The reaction GaCl3 → GaCl2* + Cl* at a full inhibitor layer of (dimethylamino)trimethylsilane (bound by SiMe3(NMe2) + H* → SiC3H9* + C2H7N; 2.5 per nm²) on OH-terminated amorphous HfO2 (6.7 OH nm⁻²) (1.19 nm² surface unit cell, gas-phase pressure of 10 Pa) was studied in transition-state theory on HSE06-D3(BJ)//r²SCAN+rVV10 (remark: not checked against measurements; one patch of a glass that a learned potential made; with estimated vibrations), where its log10 of the first-order rate constant for reaction of the adsorbed species, in s⁻¹, at 250 °C equals 0.0.
The reaction F* + Hf(MeCp)2Me(OMe) → Me* + Hf(MeCp)2F(OMe) (Hf(MeCp)2Me(OMe) = methoxo(methyl)bis(methylcyclopentadienyl)hafnium) on Al2O3 (amorphous, 7.2 surface F per nm²) (2.22 nm² surface unit cell, gas-phase pressure of 10 Pa) was studied in transition-state theory on rev-vdW-DF2//r²SCAN+rVV10 (remark: this method missed its lab check on sticking probabilities; a lower path may exist; an unconfirmed saddle; one patch of a glass that a learned potential made; the slab has a lower form; with estimated vibrations), where its log10 of the first-order rate constant for reaction of the adsorbed species, in s⁻¹, at 250 °C equals -2.1.
The reaction AlHMe2 → AlC2H6* + H* (AlHMe2 = hydridodimethylaluminium) on amorphous SiO2 with 4.1 OH per nm² (1.45 nm² cell, gas at 10 Pa) was studied in transition-state theory on optB88-vdW//r²SCAN+rVV10 (remark: r2SCAN+rVV10 missed its lab check on sticking probabilities; one patch of a glass that a learned potential made; the slab has a lower form; with estimated vibrations), where its log10 of the first-order rate constant for reaction of the adsorbed species, in s⁻¹, at 250 °C equals 2.2.
Within transition-state theory on rev-vdW-DF2//r²SCAN+rVV10, the reaction Ru(cymene)(chd) → Ru(cymene)* + chd* (Ru(cymene)(chd) = (1,3-cyclohexadiene)(p-cymene)ruthenium) at a full inhibitor layer of acetic acid (bound by AcOH → C2H3O2* + ½ H2; 5.6 per nm²) on bare TiN(100) (1.78 nm² cell, gas at 10 Pa) (remark: not checked against measurements; a surface atom is drawn up, over an unknown barrier; from a constrained structure, not a true saddle; its electronic state is in doubt; the inhibitors move aside, over an unknown barrier; with estimated vibrations) is found to have a log10 of the first-order rate constant for reaction of the adsorbed species, in s⁻¹, at 250 °C of -53.4.
Within transition-state theory on rev-vdW-DF2//r²SCAN+rVV10, the reaction Ru(tmm)(CO)3 → C7H5O3Ru* + H* (by C-H scission; Ru(tmm)(CO)3 = tricarbonyl(trimethylenemethane)ruthenium) at a full inhibitor layer of diethyl disulfide (bound by Et2S2 → 2 C2H5S*; 2.5 per nm²) on bare Ru(0001) (1.57 nm² cell, gas at 10 Pa) (remark: not checked against measurements; an unconfirmed saddle; the inhibitors move aside, over an unknown barrier; with estimated vibrations) is found to have a log10 of the first-order rate constant for reaction of the adsorbed species, in s⁻¹, at 250 °C of 2.9.
The reaction [C2H5O]* + HfCl4 → Cl* + [C2H5O]HfCl3 at a full inhibitor layer of ethanol (bound by EtOH → C2H5O* + ½ H2; 4.7 per nm²) on clean (111) facet of Cu (1.48 nm² surface unit cell, gas-phase pressure of 10 Pa) was studied in transition-state theory on optB88-vdW//r²SCAN+rVV10 (remark: not checked against measurements; a lower path may exist; from a constrained structure, not a true saddle; the top may be a constrained point on the way into the layer; with estimated vibrations), where its log10 of the first-order rate constant for reaction of the adsorbed species, in s⁻¹, at 250 °C equals 9.6.
The reaction Mo(cht)(CO)3 → C10H7MoO3* + H* (by C-H scission; Mo(cht)(CO)3 = tricarbonyl(cycloheptatriene)molybdenum) at a full inhibitor layer of butylphosphonic acid (bound by BuPO3H2 → PC4H10O3* + ½ H2; 5.4 per nm²) on clean (110) facet of W (1.48 nm² surface unit cell, gas-phase pressure of 10 Pa) was studied in transition-state theory on r²SCAN+rVV10 (remark: not checked against measurements; a surface atom is drawn up, over an unknown barrier; from a constrained structure, not a true saddle; the inhibitors move aside, over an unknown barrier; with estimated vibrations), where its log10 of the first-order rate constant for reaction of the adsorbed species, in s⁻¹, at 250 °C equals -81.9.
Within transition-state theory on optB88-vdW//r²SCAN+rVV10, the reaction Ru(tmm)(CO)3 → RuC6H6O2* + CO* (Ru(tmm)(CO)3 = tricarbonyl(trimethylenemethane)ruthenium) at a full inhibitor layer of butanethiol (bound by BuSH → C4H9S* + ½ H2; 5.0 per nm²) on Mo(110) with a (2×1) overlayer of 0.5 ML O in threefold hollow sites (1.82 nm² surface unit cell, gas-phase pressure of 10 Pa) (remark: not checked against measurements; a structure isn't fully relaxed; from a constrained structure, not a true saddle; with estimated vibrations) is found to have a log10 of the first-order rate constant for reaction of the adsorbed species, in s⁻¹, at 250 °C of -25.4.